{"compound": "Q³ α-cristobalite SiO2(101) surface (4.9 SiOH nm⁻²)", "system": "band of the O-H stretch of hydrogen-bonded OH bonded to Si (one mode per cell) at the reacting site after the step O-SiMe3* + InMe3 → O-InMe2* + SiMe4 (earlier: SiMe3(NMe2) binds at O-H and loses NMe2 as HNMe2), 1.6 nm² supercell", "method": "r2SCAN+rVV10", "remark": "not checked against measurements; the product may have lower forms", "infrared intensity (per cell, field normal to the surface) [km/mol]": 5.9}